| crystal | case | theory | smallest distance between an carbon atom and any ruthenium atom [angstrom] | QTAIM (Bader) atomic charge of the C solute [e] | Voronoi volume of the C solute [Å^3] |
|---|---|---|---|---|---|
| interstitial C atom at the asymmetric 53° (12 -10 -2 3)/(-4 -6 10 13) GB in hcp Ru | 123 sites prescreened with a machine-learned potential, this one at rank 24 from the most stable, 0.77 solute atoms per square nanometre | r2SCAN | 1.95 | -0.81 | 9.1 |